DFT results

crystal, space group, case, method, remark, result
orthorhombic hafnia, Pca2_1, "substitutional La impurity at the Hf site neighboring a substitutional Ta impurity at the Hf site (La_{Hf}–Ta_{Hf}), charge +1, spin 1/2, about C1 symmetry, nucleus: La with 8 O at 2.29 to 2.91 Å, part of the defect, 2.31 Å from the atom with the most spin", HSE06 hybrid DFT, "a lower, rearranged state exists; the electron may be partly the host's own", N↑ − N↓ in the atom's Voronoi cell 0.031 electrons; s-orbital spin population in the atom's PAW sphere 0.004 electrons; spin-up minus spin-down p occupation in the atom's PAW sphere 0.018 electrons; d-projected spin magnetization within the atom's PAW sphere 0.007 electrons; f-projected spin magnetization within the atom's PAW sphere 0.004 electrons
α-cristobalite SiO2(101) with 4.9 single silanols per nm², -, "C atom (in C5O5W; bonded to O and W; C-O 1.14 Å, C-W 2.05 Å; one of 4 alike) of the adsorbed product of the step W(CO)6 → W(CO)5* + CO, coverage 0.61 per nm²", HSE06 ΔSCF on r2SCAN+rVV10 geometries, "its lab check passed, but had no case like this; the product may have lower forms", "C 1s binding energy (referenced to the vacuum level of the adsorbate-free surface, calibrated to one measured line) 292.76 eV"
amorphous In-Ga-Zn oxide (In:Ga:Zn = 5:1:6), -, "Zn atom (bonded to 4 O; 3.10 Å from the defect) at an O vacancy holding one H (charge -1; as H on metal; the missing O was bonded to 1 In and 2 Zn; nearest metals Zn at 1.9 Å, Zn at 2.0 Å, In at 2.4 Å, In at 2.7 Å and Zn at 2.8 Å)", r2SCAN meta-GGA, "not checked against measurements; a learned potential made the glass; metals trap two of the electrons, and in HSE06 such forms are almost never as stable as charge +1; without the cell's charged background, about 0.2 eV higher per unit of positive charge; with the core hole its sign may differ", "initial-state Zn 1s core-level shift (CLS) from the mean Zn binding energy in the defect-free film 0.12 eV; Zn 1s BE shift (initial state only, same atom, defective minus pristine) 0.16 eV"
the reaction Ru(acac)3* → Ru(acac)2* + acac* on Ru(0001) precovered with 12.6 Si per nm², -, "1.59 nm² cell, acac: acetylacetonate", harmonic transition-state theory on r2SCAN+rVV10//rev-vdW-DF2, "the same calculation in rev-vdW-DF2 missed its lab check on clean surfaces' barriers; the layer has a lower arrangement that the search missed; the search may have missed a lower arrangement of the layer; the path may rise further; only an estimate, as no saddle converged; may be too fast, as any rise to the separated fragments isn't counted", log10 of the reactive sticking probability at 300 °C -5.0
Si(100)-(2×1) passivated with one Cl per dimer atom (two per dimer), -, "etch step (*Si)2(*SiCl)SiCl + Br(g) → Si-Br-Si, with the radical bridging the two atoms whose bond has parted (Br• breaking the Si-Si dimer bond), 1.18 nm² slab cell", rev-vdW-DF2//r2SCAN+rVV10, r2SCAN+rVV10 missed its lab check on barriers; a barrierless path may exist; other bonds change too; semilocal DFT tends to lower or remove radicals' barriers; the path was followed in a higher electronic state; the saddle covers only part of the step, E_a from the adsorbed state 0.04 eV
theta-Al2O3, C2/m, "N on O's site next to Si on Al's site, in its lowest form at each charge", r2SCAN meta-GGA, not checked against measurements, "relaxation volume in charge state 0 -0.5 Å3; slope of the defect formation energy versus biaxial strain in the (001) plane (tensile positive) for charge state 0 -15 meV/%; dE_f/dε (uniaxial stress ∥ [100], tensile ε > 0, q = 0) -29 meV/%"